Formula, Space group, Functional, Remark, Mixing enthalpy with respect to R3m PtCo₂Ni₂Al₅ and R3m PtCo₂Ir₂Al₅ [meV atom⁻¹]
Pt₂Co₄NiIr₃Al₁₀, Cm, DFT-PBEsol, doubtful: the cell and its end members may not have kept one structure, 6.863